Simulation summary

[PET-OMat-S+D3(BJ) (machine-learned potential)] trigonal HgMg₃Se₃Te (P3m1) (remark: without LO-TO splitting): ω_max(Γ) = 287 cm-1
[MACE-MPA-0 (machine-learned potential)] monoclinic Ca₄MgZnP₂As₂ (Cm): ΔH_f = -1.02 eV per atom